When the point defect Ga_Si (site 2 of 2) in ordered Ti₅Ge₁.₅Si₁.₅ (space group Amm2, #38) (1 in 6) is calculated with HSE06 (remark: doubtful: it includes the strain energy of another functional's geometry), the substitutional energy is 0.92 eV. When Zn₂Pd₉Ta (space group P4/mmm, #123) is calculated with r2SCAN+SOC, the electronic density of states near the Fermi level (within about 0.4 eV) is 0.678 states/eV per atom. We ran r2SCAN on the (010) Ru₂Y₃Ge₄ surface (space group C2/m, #12) (6.4 Å film) and found that its electronic density of states near the Fermi level (within about 0.2 eV) is 0.650 states/eV per atom. We ran r2SCAN+rVV10 on a substitutional vanadium impurity at the Sb site (3-fold site) in stibnite (Sb₂S₃) (1 in 16) and found that its total spin moment ms of the cell is 2 μ_B and its highest spin magnetic moment among all atomic sites is 1.863 μ_B. When In₂CaTe₂S₂ (space group C2, #5) is calculated with TPSS, the calculated Eg is 1.76 eV. When the (110) PtTa surface (space group P4/mmm, #123) (9.9 Å film) is calculated with BEEF-vdW, the E_vac − EF is 4.67 eV. When In substituting for V in Ba2VS4 (space group I4/mmm) (1 in 5) is calculated with r2SCAN+rVV10, the electronic density of states near the Fermi level (within about 0.4 eV) is 0.281 states/eV per atom, the spin polarisation in the vicinity of the Fermi level is 77.17 %, the total spin moment ms of the cell is 3 μ_B and the highest spin magnetic moment among all atomic sites is 0.905 μ_B. When Bi₂Ag₃K₂Fr (space group R3̄m, #166) is calculated with PBEsol, the GH is 11.31 GPa, the Young's modulus (Voigt–Reuss–Hill average) is 28.48 GPa, the C11 is 34.14 GPa, the C12 is 13.26 GPa, the C13 is 13.46 GPa and the C33 is 28.88 GPa. We ran mTASK on the (101) Al₃CoRu₂ surface (space group P4/mmm, #123) (11.1 Å film) (remark: doubtful: the cells may be in different spin or electronic states, so their differences needn't come from the stated change) and found that its electronic density of states near the Fermi level (within about 0.2 eV) is 0.601 states/eV per atom. We ran PBEsol on the point defect P_C in CV₂ (space group P3̄m1, #164) (1 in 9) and found that its electronic density of states near the Fermi level (within about 0.4 eV) is 0.661 states/eV per atom. When SrMg2Ag2Sn2 (space group R-3m) is calculated with r2SCAN, the E_f is -0.39 eV per atom. We ran r2SCAN on the point defect Pb_In (6-fold site) in In₃Ni (space group P4₂/mnm, #136) (1 in 24) and found that its substitutional energy is 0.66 eV. We ran HSE06 on the (110) surface of HoAsO4 (space group I41/amd) (5.0 Å film) and found that its electron affinity is 3.48 eV. We ran r2SCAN on the (101) W₃B₂ surface (space group P4/mbm, #127) (7.0 Å film) and found that its E_vac − EF is 4.28 eV. When Zn₂PdPt₅ (space group Pbam, #55) is calculated with r2SCAN, the electronic density of states near the Fermi level (within about 0.4 eV) is 0.766 states/eV per atom. When the (001) Pt₅P₂ surface (space group C2/c, #15) (11.0 Å film) is calculated with LDA, the E_vac − EF is 5.17 eV. We ran r2SCAN+rVV10 on AuTaHf₂ (space group P4/mmm, #123) and found that its electronic density of states near the Fermi level (within about 0.4 eV) is 0.882 states/eV per atom. When a neutral Zn vacancy in ZnAl (space group P4/nmm) (32-atom cell) is calculated with r2SCAN, the average displacement of first-nearest-neighbor atoms away from the defect site is -0.046 angstrom and the largest atomic shift in the host crystal is 0.064 angstrom. When TaWAs₃ (space group C2/m, #12) is calculated with r2SCAN+SOC (remark: doubtful: it includes the strain energy of another functional's geometry), the E_f is -0.25 eV per atom. We ran r2SCAN on the point defect Cd_Ga in GaPtSr (space group P6̄m2, #187) (1 in 8) and found that its electronic density of states near the Fermi level (within about 0.4 eV) is 0.547 states/eV per atom. When the (0001) Zn₄CuAu₂ surface (space group R3̄m, #166) (6.8 Å film) is calculated with HSE06, the calculated Eg is 0.00 eV. We ran r2SCAN on Pt₄CaGe₂ (space group P4₂/mnm, #136) and found that its volume per atom is 17.3 Å3/atom. We ran SevenNet-0 (machine-learned potential) on CoSc₂P (space group Amm2, #38) and found that its GH is 28.96 GPa, its Young's modulus (Voigt–Reuss–Hill average) is 78.97 GPa, its ν (Hill average) is 0.363, its longitudinal sound speed in the polycrystalline material is 5.492 km/s, its S-wave velocity of the polycrystalline material is 2.544 km/s and its θD from elastic constants is 333.9 K. We ran PBEsol on Zn₂CuPt₉ (space group P4/mmm, #123) and found that its C33 is 322.4 GPa, its C44 is 106.0 GPa and its ν (Hill average) is 0.353. We ran PBEsol on the point defect Cu_Au in Au₂Pd₉Mn (space group P4/mmm, #123) (1 in 4) and found that its electronic density of states near the Fermi level (within about 0.4 eV) is 1.078 states/eV per atom and its highest spin magnetic moment among all atomic sites is 3.933 μ_B. When a sheet of Hf3S5Te (space group P31m) (2 layers) is calculated with HSE06+D3, the ionisation energy is 6.36 eV. We ran r2SCAN+rVV10 on the (110) CrMo₂W surface (space group P4mm, #99) (4.3 Å film) and found that its surface energy γ is 3.37 J/m2. We ran PBEsol on the point defect Zn_Ag (next to 8 Ag and 4 Cu) in CuAg₄ (space group I4/mmm, #139) (1 in 20) and found that its electronic density of states near the Fermi level (within about 0.4 eV) is 0.254 states/eV per atom. When the (112̄0) wurtzite AlP surface (3.9 Å film) is calculated with HSE06@PBE, the ionisation energy is 6.47 eV. When the point defect v_O⁰ (site 3 of 4) in kaliochalcite (KH₃Cu₂S₂O₁₀) (36-atom cell, from the pure elements) is calculated with AM05 (remark: doubtful: it includes the strain energy of another functional's geometry), the defect formation energy is 2.92 eV. When the (11-20) surface of Sr2RhGa (space group R3m) (8.6 Å film) is calculated with r2SCAN (remark: doubtful), the electronic density of states near the Fermi level (within about 0.2 eV) is 0.585 states/eV per atom. We ran r2SCAN on the (110) VKCl₆ surface (space group F4̄3m, #216) (6.8 Å film) and found that its electron affinity is 6.39 eV.